Calculated properties

1. clean (010) face of orthorhombic NiSi (Pnma, shortest axis b), surface Ni atom (bonded to 6 Si, and to Zn of the adsorbate; 1.4 Å below the adsorbate-free surface's top heavy atom) beside reacted ZnEt2 (split into C2H5Zn (on Ni and Si) and C2H5 (on Si)), coverage 0.44 per nm²: RPBE ΔSCF on r2SCAN+rVV10 geometries (remark: its lab check passed, but had no case like this; the thin slab distorts; the surface is metastable, as it has a lower form; other products may be lower) Ni 2p3/2 chemical shift referenced to the substrate's own Ni 2p3/2 line -0.28 eV